DFT results

## AuReTa$_{6}$ in No. 200, (111) face
r2SCAN meta-GGA results
surface energy: 2.81 J/m²

## P$_{4}$Ru$_{3}$ in No. 15
r2SCAN+rVV10 results
density: 6.96 g/cm³
energy above competing phases: 217 meV/atom
cohesive energy: 5.35 eV/atom
states at Fermi level: 0.32 per eV per atom

## BK$_{3}$Se$_{3}$ in No. 11
r2SCAN+rVV10 results
shear modulus: 7 GPa
Young's modulus: 18 GPa

## Si$_{2}$SmTc$_{2}$ in No. 139, (001) face
r2SCAN meta-GGA results
work function: 2.49 eV

## As$_{2}$BaO$_{5}$Zn in No. 154
r2SCAN meta-GGA results
density: 5.09 g/cm³
cohesive energy: 4.51 eV/atom

## NiPd$_{9}$Sn$_{2}$ in No. 164
r2SCAN meta-GGA results
largest atomic moment: 1.26 μB
magnetisation: 0.11 T
size of the spin polarisation at Fermi level: 14 %
lead of parallel spins over the best other order: 4 meV per magnetic atom

## BiNbSe$_{4}$ in No. 13
r2SCAN+rVV10 results
density: 6.37 g/cm³
energy above competing phases: 75 meV/atom
cohesive energy: 3.98 eV/atom

## MgMn$_{3}$Te$_{4}$ in No. 129
r2SCAN+rVV10 results
formation energy: -0.66 eV per atom